DFT results

[r²SCAN+U] NaCuMnO4 [C2/m, #12]: crystal density = 4.30 g/cc
[DFT-r2SCAN] Ba2MgPuO6 [Fm-3m, #225]: crystal density = 7.31 g/cc, energy relative to competing phases = -13 meV atom⁻¹, cohesion energy = 5.65 eV atom⁻¹
[DFT-PBE] BaSiOSe2 [P212121, #19]: crystal density = 4.19 g/cc, energy relative to competing phases = 39 meV atom⁻¹, cohesion energy = 4.79 eV atom⁻¹
[DFT-r2SCAN] beta-RbCuC2: crystal density = 2.89 g/cc, energy relative to competing phases = 271 meV atom⁻¹, cohesion energy = 4.73 eV atom⁻¹
[DFT-r2SCAN] c-sodium tetraselenophosphate: crystal density = 3.54 g/cc, energy relative to competing phases = -21 meV atom⁻¹, cohesion energy = 3.00 eV atom⁻¹
[DFT-r2SCAN] NaCoP [P4/nmm, #129]: crystal density = 3.97 g/cc, energy relative to competing phases = -13 meV atom⁻¹, cohesion energy = 3.56 eV atom⁻¹, density of states at the Fermi level = 0.42 per eV per atom
[r²SCAN+rVV10] TaSeS [P63mc, #186]: crystal density = 7.76 g/cc, energy relative to competing phases = -3 meV atom⁻¹
[DFT-r2SCAN] (H3O)Na3(SO4)2·H2O [P1, #1], NSP calculation: crystal density = 1.87 g/cc, cohesion energy = 4.00 eV atom⁻¹
[r²SCAN+D4] SbPO2F4 [P21, #4]: crystal density = 3.64 g/cc, energy relative to competing phases = -17 meV atom⁻¹
[DFT-r2SCAN] PaNiSi [P-6m2, #187]: crystal density = 10.00 g/cc, energy relative to competing phases = 5 meV atom⁻¹, cohesion energy = 5.95 eV atom⁻¹, density of states at the Fermi level = 0.85 per eV per atom
[DFT-PBEsol] Li2BaMg2Te4 [C222, #21]: crystal density = 4.12 g/cc
[r²SCAN+U] CuCoMnF6 [Pc, #7]: crystal density = 4.49 g/cc, energy relative to competing phases = 18 meV atom⁻¹
[r²SCAN+rVV10] rhombohedral Al4C3 [R-3m]: crystal density = 2.99 g/cc, energy relative to competing phases = -225 meV atom⁻¹, cohesion energy = 5.67 eV atom⁻¹ [expt.: density 2.99 g/cm³ (hexagonal)]
[DFT-r2SCAN] KBOC [R3m, #160]: crystal density = 2.42 g/cc, energy relative to competing phases = -13 meV atom⁻¹, cohesion energy = 6.03 eV atom⁻¹ [expt.: density 2.428 g/cm³ (calculated from X-ray cell, X-ray diffraction)]
[r²SCAN+rVV10] SmZn5 [F-43m, #216]: crystal density = 7.72 g/cc, energy relative to competing phases = 222 meV atom⁻¹, density of states at the Fermi level = 0.30 per eV per atom
[rev-vdW-DF2] BiCdO2Cl [P4mm, #99]: crystal density = 6.32 g/cc, energy relative to competing phases = 18 meV atom⁻¹